First-principles data

According to DFT-LDA, the (001) surface of CaAg (Cmcm) (11.7 Å film) (remark: doubtful: it includes the strain energy of another functional's geometry) has a surface energy of 0.83 J/m².

According to DFT (PBE), the trigonal TiSiC₂(112̄0) surface (P3m1) (4.9 Å thick) (remark: doubtful: it includes the strain energy of another functional's geometry) has a surface energy of 2.09 J/m².

At the PET-OMat-S (machine-learned potential) level, the (001) face of cubic chromium monosilicide (CrSi) (P2₁3) (6.8 Å thick) shows a surface energy of 2.16 J/m².

At the PW91 level, the orthorhombic Ag₃Sb(100) surface (Pmmn) (12.0 Å thick) (remark: doubtful: it includes the strain energy of another functional's geometry) shows a surface energy of 0.40 J/m².

According to PET-OMat-S (machine-learned potential), the (100) surface of NbW3C4 (Imm2) (5.9 Å film) has a surface energy of 3.29 J/m².

At the DFT (PBEsol) level, the (100) surface of NbW2 (Fmmm) (8.0 Å film) (remark: doubtful: it includes the strain energy of another functional's geometry) shows a surface energy of 3.91 J/m².

According to r2SCAN meta-GGA, the (110) surface of beta1-NiZn (P4/mmm) (7.5 Å film) has a surface energy of 1.88 J/m².

According to PET-OMat-S (machine-learned potential), the (10-10) surface of w-BN (P63mc) (6.6 Å film) has a surface energy of -0.59 J/m².

At the r2SCAN meta-GGA level, the hexagonal MgReN₂(112̄0) surface (P6₃/mmc) (4.3 Å thick) shows a surface energy of 1.90 J/m².

At the DFT (PBEsol) level, the dhcp cobalt metal(0001) surface (P6₃/mmc) (9.9 Å thick) shows a surface energy of 2.51 J/m². In experiments on Co (Fm-3m), the mean surface energy is 2.282 J/m² (high temperature, near melting point).

According to PET-OMat-S (machine-learned potential), the tetragonal LaIrSi₃(100) surface (I4mm) (8.6 Å thick) has a surface energy of 1.20 J/m².

At the DFT (PBEsol) level, the corundum-type dititanium trioxide(0001) surface (R3̄c) (4.6 Å thick) shows a surface energy of 1.29 J/m².